compound, system, method, remark, ΔE vs. AbbA BccB stacking [meV per unit cell], interlayer distance between facing atomic planes [Å], dipole potential step (upper vacuum relative to lower vacuum) [mV]
parallel bilayer of GaSe-type AlTe with its upper layer shifted 1/6 of the cell's long diagonal from AbbA AbbA stacking, "sites lettered from the bottom, anions in capitals, AbbA BccB is at 1/3", r2SCAN+rVV10, not checked against measurements, 47.09, 4.042, -2.7